## a-SiOCN (11 at.% H, Si40O40N18C10H14 supercell), reaction Si-O + CH3OH → Si-OCH3 + H-O of one molecule with one Si-O bond, at one 1.68 Å bond picked for a low product, with the attacked Si bonded to 2 O, 1 N and 1 C, and the leaving O to 2 Si at an angle of 153° to the bond
PBE0-D3(BJ) on r2SCAN+rVV10 geometries results
remark: barely checked against measurements; the glass is a bond-switching model; probably about 0.2 eV too low, to judge by coupled cluster on molecules
transition-state energy relative to the gas-phase molecule and pristine glass: 0.71 eV
activation barrier ΔE‡ referenced to the molecule's most stable precursor state at the bond: 1.43 eV

## m-HfO2, Sn_Hf–W_Hf center, charge +1, spin 1/2, about C1 symmetry, nucleus: Hf with 7 O at 2.04 to 2.29 Å, 3.42 Å from the atom with the most spin
DD-PBE0 on HSE06 geometries results
atomic spin population (Voronoi partitioning): 0.005 electrons